Relaxed structures from a DFT study of these cases:
- an O vacancy with added N near the interface of Al2O3 on In0.5Ga0.5As(110)
- an O vacancy near the interface of Al2O3 on In0.5Ga0.5As(110)

They can include metastable forms and reference structures, such as a clean host or a free molecule. Learned potentials proposed many of the starting structures, and made any amorphous part.

A periodic cell (Al60As54Ga30H4In24NO89, charge +1), relaxed in r2SCAN:
262
Lattice="11.849 0 0 0 12.4576 0 0.4713 -0.3127 30.4117" pbc="T T T"
As 1.537 4.021 0.189
As 1.522 8.14 0.241
As 7.334 8.216 0.165
As 7.793 4.086 0.403
As 1.492 12.303 0.38
Ga 2.984 6.089 0.522
Ga 9.056 1.858 0.626
Ga 8.873 6.406 0.646
Ga 8.901 10.012 0.71
As 7.679 12.247 0.795
Ga 2.591 1.962 0.929
Ga 2.614 10.197 0.919
H 8.448 12.26 2.1
In 0.112 4.049 2.404
In 5.99 8.126 2.447
In 6.03 4.075 2.46
In 0.17 8.14 2.491
As 4.347 2.032 2.635
As 4.347 6.081 2.601
As 10.335 6.124 2.602
In 0.053 12.269 2.573
As 10.381 1.951 2.682
As 4.323 10.162 2.668
As 10.335 10.159 2.691
In 5.75 12.319 2.693
As 1.581 4.033 4.621
As 7.528 4.014 4.635
As 7.497 8.147 4.622
Ga 8.869 1.93 4.696
Ga 2.952 1.968 4.723
Ga 3.022 6.067 4.691
Ga 8.903 6.097 4.662
As 1.633 8.133 4.675
Ga 8.86 10.217 4.692
As 1.617 12.311 4.691
As 7.475 12.309 4.705
Ga 2.965 10.222 4.752
In 5.927 4.001 6.739
In 11.817 4.001 6.702
In 5.91 8.14 6.727
In 11.822 8.154 6.711
In 11.825 12.314 6.742
As 4.302 1.94 6.801
As 10.212 1.923 6.798
As 4.313 6.063 6.792
As 10.221 6.078 6.758
As 4.323 10.229 6.809
As 10.22 10.236 6.757
In 5.904 12.321 6.816
Ga 2.89 1.939 8.848
As 1.511 3.999 8.836
Ga 2.894 6.071 8.827
Ga 8.846 6.077 8.832
As 1.536 8.157 8.824
As 7.484 8.15 8.835
Ga 2.91 10.231 8.844
Ga 8.845 10.234 8.821
Ga 8.844 1.923 8.9
As 7.482 3.996 8.866
As 1.539 12.31 8.85
As 7.477 12.309 8.918
As 4.24 1.93 10.934
In 5.854 3.988 10.939
In 11.769 3.982 10.939
As 4.256 6.066 10.894
As 10.183 6.069 10.924
In 5.864 8.132 10.909
In 11.779 8.155 10.902
As 4.283 10.217 10.904
As 10.168 10.239 10.904
In 11.79 12.309 10.935
As 10.155 1.909 11.046
In 5.838 12.327 10.984
Ga 8.697 10.276 12.891
Ga 2.912 1.933 13.024
As 1.541 3.991 13.014
Ga 2.911 6.072 12.956
Ga 8.772 6.063 12.964
As 1.511 8.147 12.997
As 7.416 8.14 13.027
Ga 2.923 10.188 12.952
As 1.578 12.277 13
Ga 8.723 1.907 13.126
As 7.398 4.009 13.087
As 7.306 12.32 13.175
In 11.567 8.248 14.924
As 9.969 10.305 14.932
As 10.196 6.036 14.979
In 11.735 12.218 14.989
As 4.281 1.982 15.141
In 11.837 4.002 15.12
As 4.198 6.093 15.07
As 4.202 10.117 15.072
As 10.259 1.88 15.196
In 5.879 8.105 15.173
In 5.879 4.036 15.251
In 5.73 12.249 15.371
Ga 2.408 6.368 16.77
Ga 2.533 9.997 16.882
As 1.56 -0.159 16.991
Ga 2.725 2.018 17.021
As 7.9 3.785 17.139
Ga 8.954 6.02 17.089
Ga 8.787 10.165 17.119
As 0.834 8.197 17.215
As 1.374 4.188 17.338
As 7.479 8.002 17.32
Ga 9.757 1.948 17.628
As 7.282 12.261 17.571
H 3.393 9.597 18.194
N 10.274 10.143 18.246
O 3.457 6.732 18.306
H 7.221 3.962 18.478
O 3.402 1.583 18.82
O 10.676 3.119 18.82
O 10.583 0.693 18.947
O 10.098 5.867 18.977
O 4.977 4.254 19.055
O 5.951 12.193 19.093
Al 11.5 4.742 19.221
Al 10.47 8.656 19.187
Al 11.014 11.462 19.202
Al 2.197 0.211 19.308
Al 3.929 8.079 19.378
O 5.298 9.178 19.416
Al 3.791 5.46 19.465
Al 7.14 8.71 19.72
O 0.87 11.297 19.785
Al 4.099 2.826 19.881
O 8.938 8.065 19.901
Al 11.287 1.964 20.079
Al 5.232 10.81 20.131
O 3.386 11.394 20.144
O 6.079 2.465 20.245
O 2.803 4.162 20.208
O 7.328 10.395 20.189
O 1.196 1.451 20.301
Al 6.317 4.201 20.25
O 0.912 5.941 20.295
Al 9.019 6.363 20.327
O 2.45 8.528 20.339
Al 6.473 0.808 20.407
O 4.602 6.74 20.412
O 7.416 5.598 20.481
Al 2.067 10.259 20.532
O 11.524 8.637 20.631
O 11.525 3.92 20.908
Al 1.045 7.549 20.949
O 10.253 11.023 20.855
O 8.121 0.532 21.009
Al 8.529 11.225 21.114
Al 1.59 4.642 21.435
O 6.845 8.045 21.422
Al 5.969 6.481 21.53
O 3.766 2.177 21.556
O 5.455 0.352 21.748
O 10.61 1.386 21.674
O 5.457 4.646 21.747
Al 2.081 1.841 21.779
O 9.948 6.124 21.874
Al 11.306 10.07 21.941
O 5.178 10.272 21.932
O 1.309 10.051 22.13
Al 10.44 4.406 22.239
Al 8.802 1.585 22.272
O 9.014 3.39 22.529
Al 6.658 9.423 22.54
O 1.413 3.214 22.578
O 2.662 5.478 22.657
O 0.709 7.199 22.725
O 8.01 10.613 22.674
Al 5.128 2.005 22.775
O 1.561 0.525 22.865
Al 11.572 0.538 22.919
Al 10.775 7.292 23.03
Al 4.879 11.669 22.997
O 6.912 2.168 23.126
O 5.258 6.631 23.123
Al 4.393 5.048 23.227
O 10.548 9.01 23.158
O 11.178 11.372 23.326
O 11.397 4.546 23.688
Al 2.036 9.699 23.682
O 9.069 0.597 23.773
O 2.995 8.238 23.829
O 4.295 0.759 23.942
Al 7.789 3.481 23.934
Al 2.087 6.652 23.911
O 4.546 3.412 23.96
O 6.216 8.796 24.14
O 3.281 10.964 24.056
O 6.241 11.681 24.102
O 11.451 1.69 24.258
Al 0.742 3.09 24.256
Al 8.009 11.611 24.252
Al 2.529 0.542 24.377
Al 4.639 7.7 24.351
O 7.03 4.819 24.608
O 10.276 6.808 24.639
Al 10.801 10.154 24.605
O 2.27 2.224 24.904
O 3.685 6.032 24.863
O 0.8 9.754 24.914
O 8.968 10.357 25.05
Al 9.898 1.527 25.063
O 8.936 2.995 25.255
Al 11.395 5.406 25.265
O 1.044 6.455 25.413
Al 5.775 0.255 25.471
Al 3.858 2.818 25.485
O 0.404 3.873 25.825
O 7.542 0.209 25.901
Al 6.652 8.543 25.852
Al 3.336 10.94 25.892
O 2.217 -0.165 25.983
O 7.641 7.055 26.028
O 4.919 8.187 26.094
Al 6.958 5.364 26.24
Al 9.393 7.066 26.164
O 5.009 1.675 26.296
O 4.942 11.339 26.329
O 10.87 10.275 26.416
Al 3.886 5.617 26.592
O 3.125 3.981 26.687
O 10.323 5.668 26.742
O 10.182 1.447 26.772
O 2.594 9.663 26.819
Al 0.731 9.911 26.78
Al 9.078 10.084 26.834
O 5.479 5.457 27.034
O 7.2 9.812 26.955
Al 9.048 3.065 27.073
Al 1.453 3.671 27.238
Al 1.291 6.817 27.175
O 9.526 8.361 27.345
O 7.832 4.342 27.426
O 3.012 6.94 27.442
Al 3.841 8.531 27.497
Al 7.924 0.299 27.637
O 12.238 8.26 27.621
Al 1.843 0.337 27.728
O 1.015 1.975 27.758
Al 5.817 10.669 27.768
O 0.593 11.482 27.92
O 0.843 5.256 27.955
O 9.142 11.498 27.963
Al 4.975 1.222 28.12
O 8.052 1.975 28.099
Al 11.151 1.861 28.195
O 6.288 -0.137 28.289
O 3.425 0.54 28.335
O 10.45 3.5 28.263
Al 10.944 5.194 28.342
O 4.795 9.519 28.524
Al 10.754 8.236 28.669
Al 7.014 3.334 28.757
Al 10.806 11.485 28.768
O 5.475 2.636 28.93
O 10.56 6.569 29.367
O 10.728 0.724 29.456
O 10.624 9.823 29.5
H 4.514 5.784 29.775

A periodic cell (Al60As54Ga30H4In24NO89, charge +2, net moment 1 μB), relaxed in HSE06:
262
Lattice="11.849 0 0 0 12.4576 0 0.4713 -0.3127 30.4117" pbc="T T T"
As 1.63 4.104 0.17
As 1.606 8.2 0.23
As 7.352 8.263 0.194
As 1.614 12.402 0.335
As 7.816 4.149 0.445
Ga 3.078 6.162 0.512
Ga 9.072 1.916 0.653
Ga 8.898 6.468 0.68
Ga 8.938 10.036 0.727
As 7.742 12.283 0.838
Ga 2.723 2.063 0.904
Ga 2.701 10.267 0.886
H 8.56 12.296 2.117
In 0.201 4.095 2.374
In 6.108 4.128 2.503
In 0.264 8.185 2.481
In 6.05 8.172 2.476
In 0.147 12.325 2.514
As 4.451 2.077 2.642
As 4.43 6.123 2.603
As 10.43 6.169 2.587
As 10.474 1.998 2.659
As 4.398 10.212 2.66
As 10.439 10.206 2.658
In 5.83 12.355 2.699
As 7.645 4.04 4.637
As 1.675 4.053 4.595
As 7.61 8.174 4.607
As 1.713 12.336 4.644
Ga 8.98 1.949 4.671
Ga 3.05 1.99 4.705
Ga 3.11 6.089 4.675
Ga 9.016 6.123 4.652
As 1.725 8.155 4.671
Ga 3.054 10.244 4.739
Ga 8.975 10.246 4.66
As 7.58 12.331 4.686
In 6.048 4.005 6.72
In 11.935 4.002 6.673
As 10.355 6.082 6.748
In 6.031 8.143 6.698
In 11.946 8.154 6.718
As 10.359 10.238 6.713
In 0.103 12.316 6.7
As 4.432 1.941 6.774
As 10.347 1.92 6.758
As 4.441 6.066 6.757
As 4.445 10.226 6.789
In 6.021 12.318 6.784
Ga 3.036 1.921 8.818
Ga 8.987 1.897 8.839
As 1.651 3.98 8.796
As 7.633 3.976 8.826
Ga 3.029 6.053 8.777
Ga 8.991 6.061 8.816
As 1.666 8.132 8.842
As 7.626 8.131 8.793
Ga 3.045 10.201 8.825
Ga 8.994 10.208 8.759
As 1.69 12.288 8.798
As 7.622 12.28 8.862
As 4.435 6.022 10.819
In 6.02 8.097 10.85
As 10.347 10.187 10.828
As 4.419 1.885 10.9
In 6.023 3.945 10.882
In 11.922 3.944 10.886
As 10.341 6.034 10.929
In 11.946 8.105 10.947
As 4.433 10.167 10.893
In 5.994 12.269 10.907
In 11.954 12.261 10.865
As 10.334 1.859 10.96
Ga 3.076 5.984 12.844
Ga 8.866 10.193 12.782
As 1.73 3.915 12.949
As 1.758 12.217 12.929
Ga 8.924 1.833 13.017
Ga 3.102 1.851 12.985
As 7.607 3.936 12.999
Ga 8.961 6.024 12.984
As 7.559 8.091 12.977
Ga 3.108 10.133 12.962
As 1.717 8.056 13.061
As 7.498 12.246 13.062
As 10.309 10.13 14.721
In 11.874 12.192 14.841
As 4.579 5.966 14.851
In 12.005 3.922 15.007
As 10.365 5.952 15.044
As 10.425 1.848 15.067
In 6.136 3.807 15.139
In 6.038 8.133 15.119
In 11.86 8.091 15.072
As 4.292 10.099 15.149
As 4.443 1.844 15.151
In 6.001 12.16 15.279
Ga 3.017 5.714 16.595
Ga 9.139 10.002 16.841
Ga 2.446 10.088 16.889
As 1.527 -0.096 17.02
Ga 2.864 1.939 17.032
As 7.968 3.641 17.109
Ga 9.02 5.877 17.113
As 7.998 12.208 17.06
As 7.634 7.948 17.194
As 1.464 4.062 17.303
Ga 9.779 1.759 17.469
As 0.389 8.736 17.626
H 3.331 9.363 18.134
N 10.676 9.867 18.121
O 3.332 6.65 18.207
H 7.133 3.719 18.37
O 10.961 2.921 18.543
O 3.422 1.499 18.906
O 9.946 5.567 18.92
O 10.491 0.58 18.975
O 4.924 4.172 19.09
Al 11.096 11.414 19.111
Al 11.347 4.545 19.276
Al 3.83 8.052 19.286
Al 2.147 0.194 19.362
Al 3.747 5.411 19.43
O 5.26 9.164 19.463
O 8.153 9.995 19.55
Al 7.1 8.564 19.578
Al 9.844 9.159 19.688
O 0.845 11.294 19.826
O 8.809 7.767 19.894
Al 11.223 1.893 20.033
Al 4.011 2.779 19.989
O 6.332 11.696 19.973
O 2.755 4.177 20.237
O 3.275 11.292 20.152
O 1.146 1.438 20.306
Al 6.214 4.125 20.333
Al 8.97 6.13 20.299
O 4.548 6.716 20.304
O 2.302 8.4 20.304
Al 4.953 10.693 20.314
O 5.937 2.394 20.375
O 0.664 5.723 20.386
O 7.316 5.493 20.482
Al 1.944 10.14 20.537
O 11.314 8.59 20.701
O 10.139 10.817 20.674
Al 8.175 11.271 20.717
Al 6.346 0.772 20.76
O 10.924 3.655 20.832
Al 0.811 7.446 20.878
O 8.087 0.611 21.065
O 6.715 8.059 21.329
Al 1.649 4.675 21.526
Al 5.873 6.467 21.491
O 10.681 1.222 21.676
O 3.565 2.213 21.663
Al 1.884 1.859 21.843
O 5.359 4.65 21.796
O 9.807 6 21.9
O 5.253 0.466 22.043
Al 11.225 10.019 21.954
O 1.24 10.013 22.148
O 5.032 10.264 22.065
Al 9.027 1.475 22.236
Al 10.175 4.276 22.311
O 7.803 10.558 22.337
O 1.151 3.269 22.546
Al 6.498 9.327 22.526
O 8.734 3.197 22.628
O 2.637 5.518 22.696
O 0.588 7.098 22.681
O 1.429 0.561 22.975
Al 4.831 2.015 22.997
Al 10.656 7.222 23.008
Al 11.481 0.48 23.068
O 5.166 6.704 23.075
O 10.459 8.948 23.163
Al 4.778 11.661 23.223
Al 4.345 5.111 23.304
O 11.055 11.298 23.265
O 8.96 0.494 23.699
Al 1.992 9.725 23.722
O 11.141 4.45 23.751
O 2.901 8.238 23.822
O 6.453 2.003 23.875
Al 1.986 6.682 23.913
Al 7.986 11.44 23.925
O 4.296 3.484 24.005
O 4.095 0.775 24.125
Al 7.58 3.34 24.137
O 6.18 8.784 24.145
O 3.254 10.932 24.126
O 6.285 11.734 24.152
Al 0.472 3.055 24.327
O 11.184 1.624 24.363
Al 4.549 7.721 24.364
Al 2.362 0.637 24.497
O 6.893 4.797 24.648
O 10.167 6.788 24.632
Al 10.74 10.098 24.581
O 3.648 6.084 24.878
O 0.715 9.755 24.899
O 8.89 10.332 24.928
O 2.087 2.31 24.95
Al 9.496 1.332 25.236
Al 6.002 0.677 25.288
Al 11.269 5.408 25.283
O 8.818 2.973 25.354
O 0.944 6.459 25.391
Al 3.719 2.877 25.56
O 7.739 0.514 25.944
O 12.118 3.906 25.875
Al 6.585 8.561 25.871
O 2.081 -0.141 26.034
O 7.554 7.064 26.045
Al 3.36 11.096 25.965
O 4.846 8.247 26.076
Al 9.302 7.094 26.161
O 5.009 1.854 26.314
Al 6.865 5.371 26.282
O 4.973 11.561 26.272
O 10.791 10.373 26.351
Al 3.808 5.685 26.623
O 3.014 4.064 26.722
O 10.225 5.711 26.764
O 2.546 9.778 26.8
Al 0.671 10.009 26.759
Al 9.009 10.158 26.766
O 10.102 1.478 26.874
O 7.162 9.879 26.884
O 5.394 5.527 27.074
Al 1.209 6.883 27.148
Al 9.002 3.112 27.159
Al 1.351 3.73 27.271
O 9.47 8.432 27.283
O 2.929 7.037 27.41
O 7.744 4.366 27.477
Al 3.769 8.632 27.47
O 12.173 8.341 27.58
Al 7.946 0.398 27.715
Al 5.792 10.798 27.659
Al 1.776 0.371 27.815
O 0.962 2.026 27.814
O 0.51 11.516 27.948
O 0.772 5.336 27.955
O 9.097 11.52 27.964
Al 4.966 1.263 28.071
Al 11.101 1.91 28.243
O 6.305 -0.063 28.274
O 3.409 0.58 28.255
O 8.058 2.045 28.261
O 10.423 3.564 28.312
Al 10.883 5.266 28.353
O 4.77 9.644 28.426
Al 10.685 8.303 28.622
Al 6.963 3.368 28.845
Al 10.737 11.528 28.789
O 5.44 2.629 28.992
O 10.524 6.656 29.352
O 10.701 0.759 29.5
O 10.587 9.859 29.493
H 4.623 5.862 29.773

A periodic cell (Al60As54Ga30H4In24NO89, charge +1), relaxed in HSE06:
262
Lattice="11.849 0 0 0 12.4576 0 0.4713 -0.3127 30.4117" pbc="T T T"
As 1.533 4.02 0.207
As 7.345 8.216 0.164
As 1.528 8.129 0.25
As 7.807 4.085 0.392
As 1.497 12.295 0.378
Ga 2.989 6.08 0.528
Ga 9.074 1.865 0.611
Ga 8.889 6.409 0.639
Ga 8.92 10.013 0.698
As 7.714 12.248 0.821
Ga 2.59 1.957 0.939
Ga 2.624 10.191 0.923
H 8.5 12.263 2.119
In 0.121 4.045 2.415
In 6.044 4.067 2.445
In 6.007 8.12 2.444
In 0.178 8.133 2.491
As 4.365 2.025 2.63
As 4.37 6.074 2.597
As 10.349 6.118 2.6
In 0.062 12.263 2.563
As 10.398 1.946 2.671
As 4.346 10.156 2.658
As 10.352 10.153 2.683
In 5.764 12.314 2.682
As 1.591 4.024 4.624
As 7.535 4.005 4.618
As 7.506 8.138 4.616
Ga 8.88 1.921 4.679
Ga 2.966 1.959 4.715
Ga 3.035 6.058 4.682
Ga 8.912 6.087 4.654
As 1.644 8.125 4.665
Ga 2.978 10.213 4.735
Ga 8.869 10.209 4.678
As 1.628 12.302 4.673
As 7.482 12.301 4.693
In 5.936 3.989 6.715
In 11.827 3.99 6.698
As 10.236 6.066 6.75
In 5.92 8.126 6.715
In 11.83 8.142 6.691
As 10.232 10.224 6.743
In 11.832 12.302 6.712
As 4.318 1.928 6.792
As 10.228 1.911 6.778
As 4.329 6.05 6.782
As 4.343 10.217 6.787
In 5.916 12.31 6.801
Ga 2.9 1.926 8.837
As 1.518 3.985 8.831
As 7.493 3.982 8.834
Ga 2.903 6.057 8.813
Ga 8.857 6.063 8.822
As 1.539 8.141 8.8
As 7.486 8.133 8.824
Ga 2.918 10.213 8.811
Ga 8.847 10.217 8.802
As 1.549 12.294 8.811
Ga 8.856 1.91 8.877
As 7.482 12.298 8.903
As 4.249 1.921 10.929
In 5.868 3.971 10.895
In 11.78 3.971 10.931
As 4.265 6.04 10.881
As 10.191 6.051 10.922
In 5.863 8.11 10.892
In 11.783 8.136 10.872
As 4.299 10.205 10.864
As 10.171 10.218 10.884
In 11.784 12.289 10.867
As 10.174 1.896 11.017
In 5.843 12.316 10.963
Ga 2.919 6.05 12.949
As 1.535 8.127 12.943
Ga 2.949 10.171 12.913
Ga 8.685 10.239 12.867
As 1.585 12.264 12.915
Ga 2.893 1.927 13.007
As 1.513 3.98 13.034
As 7.399 3.969 13.037
Ga 8.776 6.037 12.968
As 7.409 8.106 13.012
Ga 8.745 1.885 13.097
As 7.32 12.311 13.147
In 11.703 12.279 14.834
In 11.658 8.204 14.911
As 10.043 10.267 14.859
As 4.229 6.035 15.049
As 10.169 6.056 15.007
As 4.297 10.143 14.993
In 11.759 3.995 15.115
As 10.174 1.873 15.236
As 4.186 1.959 15.176
In 5.869 3.972 15.178
In 5.887 8.074 15.165
In 5.767 -0.151 15.345
Ga 2.502 6.4 16.78
Ga 2.662 9.896 16.785
As 1.568 12.195 16.87
Ga 8.975 9.953 17.049
Ga 2.597 2.095 17.067
As 7.771 3.774 17.1
Ga 8.876 5.984 17.108
As 0.955 8.198 17.165
As 7.458 8 17.331
As 1.229 4.209 17.378
As 7.37 12.181 17.559
Ga 9.398 1.647 17.653
H 3.513 9.734 18.124
N 10.467 9.971 18.145
H 6.846 4.063 18.26
O 3.511 6.735 18.322
Al 11.563 11.375 18.364
O 10.638 0.386 18.699
O 3.409 1.584 18.771
O 9.873 5.654 18.945
O 10.407 2.795 19.054
Al 11.144 4.404 19.104
O 6.068 12.255 19.055
Al 2.306 0.19 19.247
O 4.753 4.361 19.177
Al 3.969 8.055 19.413
O 5.299 9.196 19.419
Al 3.42 5.522 19.666
Al 10.257 9.169 19.71
O 0.962 11.25 19.672
Al 7.083 8.702 19.759
Al 11.236 1.479 19.937
Al 4.05 2.836 19.883
O 8.873 8.094 19.951
Al 5.314 10.843 20.133
O 3.468 11.468 20.127
O 1.181 1.335 20.217
O 6.064 2.53 20.16
Al 6.176 4.289 20.234
O 7.28 10.404 20.206
O 2.639 3.921 20.263
Al 8.959 6.376 20.315
O 2.545 8.669 20.329
Al 6.507 0.888 20.388
O 1.756 6.137 20.396
O 7.324 5.651 20.466
O 4.523 6.748 20.505
Al 2.155 10.342 20.549
O 11.577 8.572 20.748
O 11.597 4.411 20.846
O 10.087 10.581 20.878
O 8.163 0.536 20.974
Al 1.219 7.646 21.01
Al 8.485 11.212 21.152
Al 1.552 4.668 21.459
O 6.779 8.068 21.461
O 10.636 1.258 21.606
O 3.78 2.134 21.566
Al 5.911 6.497 21.57
O 5.527 0.378 21.729
Al 2.058 1.896 21.671
O 5.434 4.644 21.805
O 9.868 6.199 21.891
O 5.165 10.312 21.938
Al 11.355 10.04 22.013
O 1.36 10.086 22.135
Al 8.826 1.599 22.247
Al 10.464 4.512 22.21
O 1.244 3.166 22.494
O 9.111 3.389 22.499
Al 6.609 9.436 22.582
O 0.739 7.15 22.73
O 7.954 10.627 22.708
O 1.596 0.557 22.816
Al 5.156 2.043 22.77
O 2.634 5.319 22.826
Al 11.631 0.552 22.906
O 6.967 2.218 23.043
Al 10.802 7.302 23.028
Al 4.905 11.72 22.984
O 5.242 6.622 23.181
Al 4.395 5.034 23.282
O 10.631 9.01 23.262
O 11.188 11.39 23.286
O 11.399 4.594 23.677
Al 2.071 9.725 23.702
O 9.065 0.615 23.754
O 2.978 8.232 23.849
O 4.323 0.786 23.925
Al 7.846 3.51 23.888
O 4.61 3.407 24.004
Al 2.093 6.618 23.953
O 3.305 10.99 24.058
O 6.236 11.706 24.119
O 11.452 1.697 24.231
Al 0.728 3.117 24.215
O 6.183 8.803 24.175
Al 2.554 0.592 24.334
Al 8.001 11.644 24.266
Al 4.618 7.693 24.398
O 7.098 4.837 24.586
O 10.276 6.806 24.633
Al 10.83 10.204 24.633
O 2.281 2.277 24.846
O 3.688 6.062 24.925
O 0.839 9.853 24.932
Al 9.905 1.54 25.038
O 9.007 10.43 25.058
O 8.951 3.002 25.234
Al 11.394 5.426 25.263
O 1.04 6.471 25.441
Al 5.765 0.264 25.488
Al 3.859 2.833 25.495
O 12.247 3.883 25.799
O 7.535 0.234 25.898
Al 6.643 8.537 25.875
Al 3.333 10.981 25.888
O 2.247 -0.098 25.96
O 7.64 7.059 26.035
Al 9.393 7.071 26.148
O 4.919 8.185 26.134
Al 6.974 5.357 26.22
O 4.991 1.675 26.305
O 4.94 11.35 26.341
O 10.888 10.285 26.441
Al 3.895 5.628 26.637
O 10.192 1.458 26.746
O 3.122 3.99 26.698
O 10.322 5.679 26.736
O 2.61 9.7 26.83
Al 0.752 9.936 26.796
Al 9.087 10.098 26.829
O 7.208 9.822 26.946
O 5.496 5.422 27.018
Al 9.058 3.067 27.052
Al 1.441 3.687 27.209
Al 1.298 6.827 27.195
O 9.531 8.372 27.322
O 7.842 4.336 27.41
O 3.017 6.958 27.479
Al 3.84 8.557 27.518
Al 7.926 0.309 27.629
O 12.255 8.28 27.626
Al 1.856 0.37 27.71
O 1.018 1.997 27.742
Al 5.824 10.677 27.766
O 0.613 11.513 27.906
O 0.841 5.257 27.95
O 9.143 11.512 27.953
Al 4.976 1.227 28.124
O 8.071 1.979 28.088
Al 11.154 1.871 28.172
O 10.455 3.507 28.244
O 6.294 -0.13 28.286
Al 10.941 5.203 28.328
O 3.424 0.558 28.351
O 4.809 9.535 28.538
Al 10.756 8.248 28.647
Al 7.032 3.334 28.741
Al 10.815 11.496 28.739
O 5.499 2.632 28.926
O 10.566 6.581 29.349
O 10.734 0.734 29.431
O 10.626 9.836 29.477
H 4.517 5.771 29.772
